Task: estimate the r2SCAN meta-GGA result for an O atom (neighbours In at 2.08 Å (which has 6 O), In at 2.08 Å (6 O), In at 2.15 Å (6 O); 3.44 Å from the defect) at an O vacancy holding one H (charge +1; as H on metal; the missing O was bonded to 3 In; nearest metals In at 2.0 Å, In at 2.3 Å, In at 3.4 Å, In at 3.6 Å and In at 3.8 Å) in a-In-Zn-O (cation ratio In:Zn = 2:1) (remark: such values missed their lab check; a learned potential made the glass).
Answer: ¹⁷O QCC (C_Q) 4.40 MHz and asymmetry η_Q of the quadrupole coupling tensor 0.66

Q: What does r2SCAN meta-GGA give for an O atom (bonded to 2 In and 2 Zn; 3.83 Å from the defect) at interstitial H (charge -1; as a hydroxyl; nearest metals Zn at 2.4 Å, Zn at 2.4 Å, In at 2.6 Å, In at 2.7 Å and Ga at 3.1 Å) in a-In–Ga–Zn–O with cation ratio In:Ga:Zn = 5:1:6 (remark: such values missed their lab check; a learned potential made the glass; it may ionize in a larger cell; metals trap two of the electrons, and in HSE06 such forms are almost never as stable as charge +1)?
A: The ¹⁷O QCC (C_Q) is -2.00 MHz and the asymmetry η_Q of the quadrupole coupling tensor is 0.53.